DFT results

| formula | system | theory | remark | result |
|---|---|---|---|---|
| amorphous In-Ga-Zn oxide (In:Ga:Zn = 4:1:1) | O atom (bonded to 3 In and 1 Zn; 3.56 Å from the defect) at interstitial H (charge -1; as a hydroxyl; nearest metals In at 2.5 Å, Zn at 2.6 Å, In at 2.7 Å, In at 2.7 Å and In at 3.0 Å) | DFT (r2SCAN) | not checked against measurements; a learned potential made the glass; it may ionize in a larger cell; metals trap two of the electrons, and in HSE06 such forms are almost never as stable as charge +1; without the cell's charged background, about 0.2 eV higher per unit of positive charge; with the core hole its sign may differ | initial-state O 1s core-level binding energy shift relative to the O average in the defect-free film -0.10 eV; ΔE$_B$(O 1s, initial state) with respect to the same site in the defect-free cell -0.17 eV |
| amorphous ternary oxide containing gallium and zinc in a mole ratio of 5 to 1 | O atom (bonded to 2 Ga and 1 Zn; 2.11 Å from the defect) at an O vacancy (charge +2; the missing O was bonded to 3 Ga and 1 Zn; nearest metals Ga at 1.9 Å, Zn at 2.4 Å, Ga at 2.4 Å, Ga at 2.5 Å and Ga at 3.2 Å) | DFT (r2SCAN) | not checked against measurements; a learned potential made the glass; without the cell's charged background, about 0.2 eV higher per unit of positive charge; with the core hole its sign may differ | initial-state O 1s core-level binding energy shift relative to the O average in the defect-free film 0.44 eV; ΔE$_B$(O 1s, initial state) with respect to the same site in the defect-free cell 0.33 eV |
| amorphous InGaZnO$_4$ | O atom (neighbours Ga at 1.83 Å (which has 4 O), Zn at 1.90 Å (4 O), In at 2.17 Å (5 O)), defect-free, quenched sample 4 | DFT (r2SCAN) | not checked against measurements; a learned potential made the glass | initial-state O 1s core-level binding energy shift relative to the O average in the defect-free film 0.16 eV |
| amorphous 3:1:1 indium-gallium-zinc oxide | O atom (bonded to 2 In and 1 Ga; 2.83 Å from the defect) at an O vacancy holding one H (charge +1; as H on metal; the missing O was bonded to 3 In and 1 Ga; nearest metals Ga at 2.0 Å, In at 2.3 Å, In at 2.4 Å, In at 2.5 Å and In at 2.9 Å) | DFT (r2SCAN) | not checked against measurements; a learned potential made the glass; without the cell's charged background, about 0.2 eV higher per unit of positive charge; with the core hole its sign may differ | initial-state O 1s core-level binding energy shift relative to the O average in the defect-free film 0.52 eV; ΔE$_B$(O 1s, initial state) with respect to the same site in the defect-free cell 0.31 eV |
| amorphous ternary oxide containing indium and zinc in a mole ratio of 1 to 2 | O atom (bonded to 4 In; 3.15 Å from the defect) at interstitial H (charge +1; as a hydroxyl; nearest metals Zn at 2.4 Å, Zn at 2.6 Å, Zn at 2.6 Å, In at 2.7 Å and In at 2.8 Å) | DFT (r2SCAN) | not checked against measurements; a learned potential made the glass; without the cell's charged background, about 0.2 eV higher per unit of positive charge; with the core hole its sign may differ | initial-state O 1s core-level binding energy shift relative to the O average in the defect-free film -0.34 eV; ΔE$_B$(O 1s, initial state) with respect to the same site in the defect-free cell 0.11 eV |
| amorphous 2:1:1 indium-gallium-zinc oxide | O atom (bonded to 1 In, 1 Ga and 1 Zn; 3.32 Å from the defect) at interstitial H (charge -1; as a hydroxyl; nearest metals Ga at 2.4 Å, In at 2.7 Å, In at 2.9 Å, Zn at 2.9 Å and In at 3.1 Å) | DFT (r2SCAN) | not checked against measurements; a learned potential made the glass; the structure isn't a minimum in HSE06; it may ionize in a larger cell; metals trap two of the electrons, and in HSE06 such forms are almost never as stable as charge +1; includes a lasting rearrangement of the glass; without the cell's charged background, about 0.2 eV higher per unit of positive charge; with the core hole its sign may differ | initial-state O 1s core-level binding energy shift relative to the O average in the defect-free film -0.71 eV; ΔE$_B$(O 1s, initial state) with respect to the same site in the defect-free cell -0.49 eV |
| amorphous ternary oxide containing indium and zinc in a mole ratio of 2 to 1 | O atom (bonded to 2 In and 1 Zn; 3.89 Å from the defect) at an O vacancy holding one H (charge +1; as H on metal; the missing O was bonded to 3 In; nearest metals In at 2.0 Å, In at 2.1 Å, In at 2.8 Å, In at 3.3 Å and In at 3.7 Å) | DFT (r2SCAN) | not checked against measurements; a learned potential made the glass; without the cell's charged background, about 0.2 eV higher per unit of positive charge; with the core hole its sign may differ | initial-state O 1s core-level binding energy shift relative to the O average in the defect-free film -0.40 eV; ΔE$_B$(O 1s, initial state) with respect to the same site in the defect-free cell 0.06 eV |
| amorphous In-Ga-Zn oxide (In:Ga:Zn = 3:1:2) | O atom (bonded to 1 In, 1 Ga and 1 Zn; 2.93 Å from the defect) at an O vacancy (charge 0; the missing O was bonded to 1 In and 3 Zn; nearest metals In at 1.7 Å, Zn at 2.0 Å, Zn at 2.3 Å, Zn at 2.5 Å and Zn at 3.4 Å) | DFT (r2SCAN) | not checked against measurements; a learned potential made the glass; it may ionize in a larger cell; with the core hole its sign may differ | initial-state O 1s core-level binding energy shift relative to the O average in the defect-free film -0.26 eV; ΔE$_B$(O 1s, initial state) with respect to the same site in the defect-free cell 0.17 eV |
| amorphous In-Ga-Zn oxide (In:Ga:Zn = 1:3:2) | O atom (bonded to 1 Ga and 3 Zn; to 1 Ga and 2 Zn without the defect; 2.69 Å from the defect) at an O vacancy (charge 0; the missing O was bonded to 1 In, 1 Ga and 1 Zn; nearest metals Zn at 1.5 Å, Ga at 1.6 Å, In at 2.5 Å, Ga at 3.1 Å and Ga at 3.1 Å) | DFT (r2SCAN) | not checked against measurements; a learned potential made the glass; with the core hole its sign may differ | initial-state O 1s core-level binding energy shift relative to the O average in the defect-free film 0.45 eV; ΔE$_B$(O 1s, initial state) with respect to the same site in the defect-free cell 0.17 eV |
| amorphous In-Ga-Zn oxide (In:Ga:Zn = 1:1:4) | O atom (bonded to 1 Ga and 3 Zn; 2.84 Å from the defect) at interstitial H (charge -1; as a hydroxyl; nearest metals Zn at 2.2 Å, Zn at 2.7 Å, In at 2.7 Å, Zn at 2.7 Å and Zn at 2.8 Å) | DFT (r2SCAN) | not checked against measurements; a learned potential made the glass; it may ionize in a larger cell; metals trap two of the electrons, and in HSE06 such forms are almost never as stable as charge +1; without the cell's charged background, about 0.2 eV higher per unit of positive charge; with the core hole its sign may differ | initial-state O 1s core-level binding energy shift relative to the O average in the defect-free film 0.01 eV; ΔE$_B$(O 1s, initial state) with respect to the same site in the defect-free cell -0.33 eV |
| amorphous In-Ga-Zn oxide (In:Ga:Zn = 5:1:3) | O atom (neighbours Zn at 1.99 Å (which has 4 O), Zn at 1.99 Å (4 O), Ga at 2.05 Å (5 O), In at 2.10 Å (5 O)), defect-free, quenched sample 3 | DFT (r2SCAN) | not checked against measurements; a learned potential made the glass | initial-state O 1s core-level binding energy shift relative to the O average in the defect-free film -0.09 eV |
| amorphous In-Ga-Zn oxide (In:Ga:Zn = 1:4:1) | O atom (bonded to 1 In and 2 Ga; 3.48 Å from the defect) at an O vacancy holding one H (charge +1; as H on metal; the missing O was bonded to 1 In and 2 Ga; nearest metals Ga at 1.9 Å, In at 2.5 Å, Ga at 2.9 Å, Ga at 2.9 Å and Ga at 3.3 Å) | DFT (r2SCAN) | not checked against measurements; a learned potential made the glass; without the cell's charged background, about 0.2 eV higher per unit of positive charge; with the core hole its sign may differ | initial-state O 1s core-level binding energy shift relative to the O average in the defect-free film 0.18 eV; ΔE$_B$(O 1s, initial state) with respect to the same site in the defect-free cell 0.04 eV |
| amorphous In-Ga oxide (In:Ga = 3:1) | O atom (bonded to 4 In; 3.77 Å from the defect) at interstitial H (charge +1; as a hydroxyl; nearest metals In at 2.4 Å, Ga at 2.7 Å, In at 2.7 Å, In at 2.8 Å and In at 2.9 Å) | DFT (r2SCAN) | not checked against measurements; a learned potential made the glass; without the cell's charged background, about 0.2 eV higher per unit of positive charge; with the core hole its sign may differ | initial-state O 1s core-level binding energy shift relative to the O average in the defect-free film -0.12 eV; ΔE$_B$(O 1s, initial state) with respect to the same site in the defect-free cell 0.19 eV |
| amorphous Ga-Zn oxide (Ga:Zn = 2:1) | O atom (bonded to 2 Ga and 1 Zn; 3.76 Å from the defect) at interstitial H (charge -1; as a hydroxyl; nearest metals Ga at 2.5 Å, Ga at 2.5 Å, Zn at 2.6 Å, Zn at 2.7 Å and Ga at 3.1 Å) | DFT (r2SCAN) | not checked against measurements; a learned potential made the glass; metals trap two of the electrons, and in HSE06 such forms are almost never as stable as charge +1; includes a lasting rearrangement of the glass; without the cell's charged background, about 0.2 eV higher per unit of positive charge; with the core hole its sign may differ | initial-state O 1s core-level binding energy shift relative to the O average in the defect-free film 0.44 eV; ΔE$_B$(O 1s, initial state) with respect to the same site in the defect-free cell 0.02 eV |
| amorphous 10:1:1 indium-gallium-zinc oxide | O atom (bonded to 3 In; to 4 In without the defect; 3.20 Å from the defect) at an O vacancy (charge +2; the missing O was bonded to 2 In and 1 Ga; nearest metals In at 2.0 Å, In at 2.2 Å, Ga at 2.3 Å, In at 3.6 Å and Zn at 3.8 Å) | DFT (r2SCAN) | not checked against measurements; a learned potential made the glass; includes a lasting rearrangement of the glass; without the cell's charged background, about 0.2 eV higher per unit of positive charge; with the core hole its sign may differ | initial-state O 1s core-level binding energy shift relative to the O average in the defect-free film 0.16 eV; ΔE$_B$(O 1s, initial state) with respect to the same site in the defect-free cell 0.31 eV |
| amorphous Ga2O3 | O atom (bonded to 3 Ga; 3.86 Å from the defect) at an O vacancy holding one H (charge +1; as H on metal; the missing O was bonded to 3 Ga; nearest metals Ga at 1.8 Å, Ga at 2.0 Å, Ga at 2.3 Å, Ga at 3.1 Å and Ga at 3.2 Å) | DFT (r2SCAN) | not checked against measurements; a learned potential made the glass; without the cell's charged background, about 0.2 eV higher per unit of positive charge; with the core hole its sign may differ | initial-state O 1s core-level binding energy shift relative to the O average in the defect-free film 0.25 eV; ΔE$_B$(O 1s, initial state) with respect to the same site in the defect-free cell 0.43 eV |
| amorphous In$_2$O$_3$ | O atom (bonded to 4 In; 3.50 Å from the defect) at interstitial H (charge +1; as a hydroxyl; nearest metals In at 2.7 Å, In at 2.7 Å, In at 2.7 Å, In at 2.8 Å and In at 2.9 Å) | DFT (r2SCAN) | not checked against measurements; a learned potential made the glass; without the cell's charged background, about 0.2 eV higher per unit of positive charge; with the core hole its sign may differ | initial-state O 1s core-level binding energy shift relative to the O average in the defect-free film 0.47 eV; ΔE$_B$(O 1s, initial state) with respect to the same site in the defect-free cell 0.06 eV |
| amorphous 2:3:1 indium-gallium-zinc oxide | O atom (bonded to 2 Ga and 1 Zn; 2.57 Å from the defect) at an O vacancy holding one H (charge -1; as H on metal; the missing O was bonded to 1 In, 2 Ga and 1 Zn; nearest metals Zn at 1.5 Å, Ga at 1.8 Å, Ga at 2.1 Å, Zn at 2.6 Å and In at 3.6 Å) | DFT (r2SCAN) | not checked against measurements; a learned potential made the glass; metals trap two of the electrons, and in HSE06 such forms are almost never as stable as charge +1; without the cell's charged background, about 0.2 eV higher per unit of positive charge; with the core hole its sign may differ | initial-state O 1s core-level binding energy shift relative to the O average in the defect-free film 0.05 eV; ΔE$_B$(O 1s, initial state) with respect to the same site in the defect-free cell 0.28 eV |
| amorphous In-Ga-Zn oxide (In:Ga:Zn = 3:2:1) | O atom (bonded to 3 In; to 4 In without the defect; 3.74 Å from the defect) at an O vacancy holding one H (charge -1; as H on metal; the missing O was bonded to 2 In and 2 Ga; nearest metals Ga at 2.0 Å, In at 2.1 Å, In at 2.2 Å, Ga at 2.2 Å and In at 3.5 Å) | DFT (r2SCAN) | not checked against measurements; a learned potential made the glass; metals trap two of the electrons, and in HSE06 such forms are almost never as stable as charge +1; without the cell's charged background, about 0.2 eV higher per unit of positive charge; with the core hole its sign may differ | initial-state O 1s core-level binding energy shift relative to the O average in the defect-free film -0.74 eV; ΔE$_B$(O 1s, initial state) with respect to the same site in the defect-free cell -0.43 eV |
| amorphous 1:2:1 indium-gallium-zinc oxide | O atom (of a hydroxyl; neighbours Ga at 1.89 Å (which has 4 O), Ga at 2.19 Å (5 O); H at 0.999 Å; 1.0 Å from the defect) at an O vacancy holding two H (charge +2; as one H on metal and a hydroxyl; the missing O was bonded to 1 In, 2 Ga and 1 Zn; nearest metals Ga at 1.7 Å, Ga at 2.2 Å, In at 2.4 Å, Zn at 2.5 Å and Zn at 3.6 Å) | DFT (r2SCAN) | not checked against measurements; a learned potential made the glass; without the cell's charged background, about 0.2 eV higher per unit of positive charge; with the core hole its sign may differ | initial-state O 1s core-level binding energy shift relative to the O average in the defect-free film 0.44 eV; ΔE$_B$(O 1s, initial state) with respect to the same site in the defect-free cell 0.67 eV |
| amorphous 5:1:6 indium-gallium-zinc oxide | O atom (bonded to 4 Zn; 3.29 Å from the defect) at an O vacancy holding one H (charge +1; as H on metal; the missing O was bonded to 1 In, 1 Ga and 1 Zn; nearest metals Ga at 1.8 Å, Zn at 2.0 Å, In at 2.5 Å, Zn at 3.3 Å and In at 3.8 Å) | DFT (r2SCAN) | not checked against measurements; a learned potential made the glass; without the cell's charged background, about 0.2 eV higher per unit of positive charge; with the core hole its sign may differ | initial-state O 1s core-level binding energy shift relative to the O average in the defect-free film 0.33 eV; ΔE$_B$(O 1s, initial state) with respect to the same site in the defect-free cell 0.10 eV |
| amorphous In-Zn oxide (In:Zn = 1:1) | O atom (neighbours In at 2.10 Å (which has 6 O), In at 2.18 Å (5 O), In at 2.20 Å (6 O), In at 2.22 Å (6 O)), defect-free, quenched sample 1 | DFT (r2SCAN) | not checked against measurements; a learned potential made the glass | initial-state O 1s core-level binding energy shift relative to the O average in the defect-free film -0.05 eV |